At the HSE level, tetragonal BeCl₄Li₂ (space group I4̄2m) shows a calculated VBM–CBM gap of 7.56 eV.